First-principles data

crystal  symmetry  case  method  remark  isotropic hyperfine constant a of ⁵⁵Mn [MHz]  axial hyperfine constant b(⁵⁵Mn) (A∥ = A_iso + 2b) [MHz]
Ge-I  -  Mn in an interstitial position, at the measured lattice, charge +1, spin 2, about C3v symmetry, nucleus: Mn with 10 Ge at 2.46 to 2.89 Å, part of the defect and with the most spin  PBEsol on HSE06 geometries  transition-metal guests' couplings missed their lab check; the orbital term is left out, and may be large  -83.2  -11.8
sinoite (Si2N2O)  -  Mn dopant on a Si site, charge -2, spin 5/2, about C1 symmetry, nucleus: Mn with 1 O at 1.92 Å and 3 N at 1.99 to 2.02 Å, part of the defect and with the most spin  DD-PBE0 on HSE06 geometries  transition-metal guests' couplings missed their lab check; the orbital term is left out, and may be large  -126  1.26
HfZrO4  Pc  Mn on Hf's site, polar orthorhombic phase, Hf and Zr in alternate (001) planes, charge +1, spin 2, about C1 symmetry, nucleus: Mn with 6 O at 1.87 to 1.99 Å, part of the defect and with the most spin  DD-PBE0 on HSE06 geometries  transition-metal guests' couplings missed their lab check; a state with opposed spins is lower; the ground state is unsure; the orbital term is left out, and may be large  -99.4  -6.05
InGaZnO4  P2/m, monoclinic  Mn dopant on a Ga site, Ga and Zn ordered in rows, charge -1, spin 5/2, about Cs symmetry, nucleus: Mn with 5 O at 2.06 to 2.27 Å, part of the defect and with the most spin  HSE  transition-metal guests' couplings missed their lab check; the orbital term is left out, and may be large  -149  0.78
3C-SiC  F-43m  Mn on Si's site, 3C polytype, charge -1, spin 2, about Cs symmetry, nucleus: Mn with 4 C at 2.01 to 2.02 Å, part of the defect and with the most spin  r2SCAN on HSE06 geometries  transition-metal guests' couplings missed their lab check; the orbital term is left out, and may be large  -33.8  4.04
wurtzite GaN  P63mc, hexagonal  complex of a Mn dopant on a Ga site and F in an interstitial position, charge 0, spin 3/2, about Cs symmetry, nucleus: Mn with 1 F at 1.82 Å and 4 N at 1.92 to 2.02 Å, part of the defect and with the most spin  r2SCAN on HSE06 geometries  transition-metal guests' couplings missed their lab check; the orbital term is left out, and may be large  -74.2  18.5
c-BN  -  Mn dopant on a B site, charge +1, spin 1/2, about D2d symmetry, nucleus: Mn with 4 N at 1.75 Å, part of the defect and with the most spin  HSE  transition-metal guests' couplings missed their lab check; the orbital term is left out, and may be large  -53.8  148